Calculated properties

Pd2AgGa8 (C2/m) / r2SCAN / DOS(EF) 0.25 per eV per atom